Simulation summary

Formula; Case; Method; Remark; Result
2L α-In2Se3 (AbBcA/BaCcB, tetrahedral sides outward); under a vertical pressure of 8 GPa, sites lettered from the bottom, anions in capitals; optB86b-vdW; "not checked against measurements; rough, as the gap is nearly or fully closed; a layer's own planes slip at some shifts, so it may keep its form only by symmetry; the stacking is a saddle in r2SCAN+rVV10 once the layers' own planes may shear"; "valence band maximum with respect to the top-surface vacuum level -4.658 eV; CBM vs. vacuum (top surface) -4.624 eV"
two-dimensional GeS monolayer with the SnS-type lattice; at -1% biaxial strain, relaxed from a polar start; HSE06 on r2SCAN+rVV10 geometries; not checked against measurements; "absolute Γ-point VBM position (referenced to the vacuum above) -5.517 eV; conduction band edge at a fraction 0.78 of the path from Γ to Y with respect to the vacuum level above the slab -3.182 eV"
monolayer WSe2 sandwiched between two MoSe2 monolayers in the AbA CaC AbA configuration; sites lettered from the bottom, anions in capitals, strained to a common lattice; rev-vdW-DF2 with spin-orbit coupling; not checked against measurements; "absolute Γ-point VBM position (referenced to the vacuum above) -5.195 eV; layer 1 contribution to the VBM (layers counted from the bottom) 18 %; layer 2 contribution to the VBM (layers counted from the bottom) 64 %; layer 3 contribution to the VBM (layers counted from the bottom) 18 %; conduction band edge at a fraction 0.56 of the path from Γ to K with respect to the vacuum level above the slab -4.220 eV; projected weight of the lowest-energy conduction band state on layer 1 from the bottom 28 %"
5-layer stack of WS2 in AbA CaC BcB AbA BaB stacking; sites lettered from the bottom, anions in capitals; LDA; not checked against measurements; "valence band maximum with respect to the top-surface vacuum level -5.159 eV; CBM vs. vacuum (top surface) -4.276 eV"
AbBcA BaCcB-stacked bilayer Ga2Se3 (α-In2Se3 structure) with the tetrahedral sides facing outward; sites lettered from the bottom, anions in capitals; rev-vdW-DF2; not checked against measurements; "valence band maximum with respect to the top-surface vacuum level -5.010 eV; CBM vs. vacuum (top surface) -4.318 eV"
7-ML MoS2 with AbA/BcB/CaC/AbA/BcB/CaC/AbA interlayer registry; sites lettered from the bottom, anions in capitals; rev-vdW-DF2; not checked against measurements; "valence band maximum with respect to the top-surface vacuum level -5.621 eV; CBM vs. vacuum (top surface) -4.855 eV"
a 5-layer stack of BN in Ab Ba Ab Ba Ab stacking; sites lettered from the bottom, anions in capitals; rev-vdW-DF2; not checked against measurements; "valence band maximum with respect to the top-surface vacuum level -6.027 eV; CBM vs. vacuum (top surface) -1.807 eV"
AbC AbC stacking configuration of the parallel SnS2-on-HfS2 bilayer; sites lettered from the bottom, anions in capitals, strained to a common lattice; r2SCAN+rVV10; not checked against measurements; "absolute Γ-point VBM position (referenced to the vacuum above) -6.781 eV; layer 1 contribution to the VBM (layers counted from the bottom) 99 %; layer 2 contribution to the VBM (layers counted from the bottom) 1 %; CBM at M vs. vacuum (top surface) -5.243 eV; projected weight of the lowest-energy conduction band state on layer 1 from the bottom 52 %; projected weight of the lowest-energy conduction band state on layer 2 from the bottom 48 %"